Computed values

We ran PET-MAD-S 1.6 (machine-learned potential) on W$_2$Mo$_5$ (space group R-3m) and found that its shear modulus (Hill average) is 100.9 GPa, its Young's modulus (Hill average) is 258.1 GPa, its elastic constant C11 is 328.1 GPa, its elastic constant C12 is 125.6 GPa, its elastic constant C13 is 129.4 GPa and its elastic constant C33 is 332.0 GPa.
We ran r2SCAN on a slab cut parallel to the (110) plane of IrV (t ≈ 8 Å, outermost Ir atoms replaced with Pt) (remark: doubtful) and found that its density of states within about 0.2 eV of the Fermi level is 0.964 states/eV per atom, its spin polarisation near the Fermi level is -0.77 % and its largest spin moment on one atom is 1.552 μB.
We ran PET-MAD-S 1.6+D3(BJ) (machine-learned potential) on ordered NbBr$_{1.5}$Cl$_{2.5}$ (space group P1) and found that its bulk modulus is 17 GPa.
We ran AM05 on neutral $\mathrm{V_{As}}$ (site 3 of 3) in ordered InP$_{0.25}$As$_{0.75}$ (space group R3m) (periodic cell with 32 atoms) and found that its calculated gap between filled and empty levels is 0.000 eV.